According to LAK on r2SCAN geometries, an O atom (bonded to 2 In and 1 Zn at 1.93 to 2.13 Å) in amorphous InGaZnO4 (cooled at 270 K/ps) (defect-free, quenched sample 6) (remark: such values missed their lab check; a learned potential made the glass) has a C_Q(¹⁷O) of 3.45 MHz.